At the r²SCAN+rVV10 level, a WSe2(0001)/cubic PbTiO3(100) stack shows a W_sep of 0.49 J/m^2, a shortest interatomic distance across the interface of 3.00 angstrom and a potential step due to the interface dipole of -0.32 eV. At the r²SCAN+rVV10 level, a La4O4Se3(100)/cubic GeTe(100) stack shows a W_sep of 0.50 J/m^2, a shortest interatomic distance across the interface of 2.57 angstrom and a potential step due to the interface dipole of -1.23 eV. According to r2SCAN meta-GGA, the AlGaN2(0001)–Zr2Cu interface has an interfacial energy of -0.68 J/m^2. At the r²SCAN+rVV10 level, a Ba3V2O8(01-15)/GeS(100) stack shows a W_sep of 0.48 J/m^2, a shortest interatomic distance across the interface of 2.35 angstrom and a potential step due to the interface dipole of -0.45 eV.